{"formula": "As₂Sb₂TeSe₂", "sg": "Pm, No. 6", "xc": "PET-MAD-S 1.6 (machine-learned potential)", "remark": "doubtful: it includes the strain energy of another functional's geometry", "energy of mixing from As2Sb2Te3 and As2Sb2Se3 in the R-3m structure [meV/atom]": 10.71}